Simulation summary

compound & system & theory & remark & result \\
\hline
an adlayer of N(CH3)2 on Al-terminated Ni2Al3(10-11) & 1.21 nm² cell & optB88-vdW//rev-vdW-DF2 & not checked against measurements & E$_f$/adsorbate (mean) at 0.8 per nm², gas references CH$_4$, NH$_3$ and H$_2$ 0.25 eV; E$_f$/adsorbate (mean) at 1.7 per nm², gas references CH$_4$, NH$_3$ and H$_2$ 0.16 eV; E$_f$/adsorbate (mean) at 2.5 per nm², gas references CH$_4$, NH$_3$ and H$_2$ 0.34 eV; E$_f$/adsorbate (mean) at 3.3 per nm², gas references CH$_4$, NH$_3$ and H$_2$ 0.47 eV; E$_f$/adsorbate (mean) at 4.1 per nm², gas references CH$_4$, NH$_3$ and H$_2$ 0.58 eV; E$_f$/adsorbate (mean) at 5.0 per nm², gas references CH$_4$, NH$_3$ and H$_2$ 0.78 eV \\
HCOO* on Rh(100) & surface cell area 1.16 nm² & r2SCAN+rVV10//rev-vdW-DF2 & - & E$_f$/adsorbate (mean) at 8.6 per nm², gas references H$_2$O, CH$_4$ and H$_2$ 1.63 eV; E$_f$/adsorbate (mean) at 10.3 per nm², gas references H$_2$O, CH$_4$ and H$_2$ 2.06 eV \\
adlayer of atomic Al on Al/Cu-terminated θ-CuAl2(101) & surface cell area 1.41 nm² & rev-vdW-DF2 & not checked against measurements & ΔE$_f$ per adsorbate at 0.7 nm^-2 vs. Al(s), mean 0.02 eV; ΔE$_f$ per adsorbate at 2.1 nm^-2 vs. Al(s), mean -0.08 eV; ΔE$_f$ per adsorbate at 4.3 nm^-2 vs. Al(s), mean -0.11 eV; ΔE$_f$ per adsorbate at 12.8 nm^-2 vs. Al(s), mean -0.08 eV; ΔE$_f$ per adsorbate at 14.9 nm^-2 vs. Al(s), mean -0.04 eV \\